Simulation summary

Compound, Space group, System, Method, Remark, Result
CoGe2, "P42/mnm, #136", "biaxial ε_∥ = +2%, (001) plane", AM05, -, density of states within about 0.2 eV of the Fermi energy 0.589 states/eV per atom; E(ε) − E(0) 8.134 meV per atom; average in-plane stress (σ_xx + σ_yy)/2 (tensile > 0) 3.929 GPa
CrNiCo4Al2, "R-3m, #166", -, HSE06, -, density of states within about 0.2 eV of the Fermi energy 0.391 states/eV per atom; electron spin polarization in an energy window around E_F -16.56 %; largest local magnetic moment (spin contribution) 1.389 Bohr magnetons
CrPt7, I4/mmm, -1.5% uniaxial strain along [001], r2SCAN, -, density of states within about 0.2 eV of the Fermi energy 1.290 states/eV per atom; electron spin polarization in an energy window around E_F 36.38 %; largest local magnetic moment (spin contribution) 3.112 Bohr magnetons; uniaxial stress (tension positive) -2.804 GPa
Si5CSn4, "R3m, #160", 6 GPa, SCAN+rVV10, -, density of states within about 0.2 eV of the Fermi energy 0.068 states/eV per atom
TaMoNiAl, "F-43m, #216", -, SOGGA, -, density of states within about 0.2 eV of the Fermi energy 0.499 states/eV per atom; mean Fermi velocity ⟨v_F⟩ 2.409 10⁵ m/s; Hill shear modulus 75.68 GPa; polycrystalline Young's modulus (Hill) 202.0 GPa; C11 297.3 GPa; C12 156.5 GPa
SnAg2SbBi2, "Cm, #8", -, AM05, -, density of states within about 0.2 eV of the Fermi energy 0.370 states/eV per atom
La2Pt2Pd4B, "I4/mmm, #139", "biaxial ε_∥ = -2%, (001) plane", PBEsol, -, density of states within about 0.2 eV of the Fermi energy 0.371 states/eV per atom; E(ε) − E(0) 8.757 meV per atom; average in-plane stress (σ_xx + σ_yy)/2 (tensile > 0) -4.539 GPa
Co2Pd2Mn, "I4mm, #107", -, AM05, -, density of states within about 0.2 eV of the Fermi energy 0.970 states/eV per atom; electron spin polarization in an energy window around E_F -17.02 %; largest local magnetic moment (spin contribution) 3.357 Bohr magnetons
HfTa3V4, "Cmmm, #65", -, PBEsol, -, density of states within about 0.2 eV of the Fermi energy 1.800 states/eV per atom
BaPt2B2, I4/mmm, -, MS-PBEl, -, density of states within about 0.2 eV of the Fermi energy 0.247 states/eV per atom
Nb3Pt2, "P63/mmc, #194", -, MS0, -, density of states within about 0.2 eV of the Fermi energy 0.967 states/eV per atom
CoPd2NiSi4, "Pm, #6", -, vdW-DF3-opt1, -, density of states within about 0.2 eV of the Fermi energy 0.263 states/eV per atom
MnPd2Ni, P4/mmm, -, PBEsol+SOC, not the ground state, density of states within about 0.2 eV of the Fermi energy 1.226 states/eV per atom; largest local magnetic moment (spin contribution) 3.731 Bohr magnetons; maximum absolute m_orb over all atomic sites 0.058 Bohr magnetons
Cu4MnTe4, "I-42m, #121", -, LDA, -, density of states within about 0.2 eV of the Fermi energy 0.448 states/eV per atom; electron spin polarization in an energy window around E_F 36.70 %; largest local magnetic moment (spin contribution) 3.545 Bohr magnetons
Hg4SnSe2Te3, "Imm2, #44", -, r2SCAN, -, density of states within about 0.2 eV of the Fermi energy 0.265 states/eV per atom
NiAl7, "I4/mmm, #139", -, HSE06, doubtful, density of states within about 0.2 eV of the Fermi energy 0.269 states/eV per atom